{"compound": "cation–anion codoped Pca2₁ HfO2 (Y on 6.25% of cation sites, F on 3.12% of anion sites)", "system": "unstressed, one Hf30Y2O62F2 SQS, uniform polarization inversion, SA-type oxygen displacement across the cation planes, Pbcm structure on the path", "method": "PBEsol", "remark": "not checked against measurements", "polarization reversal barrier [meV per formula unit]": 162.4, "energy of the switched state relative to the initial state, with the dopant sites unchanged [meV per formula unit]": -0.1, "half the switched polarization along c [μC cm⁻²]": 65.9}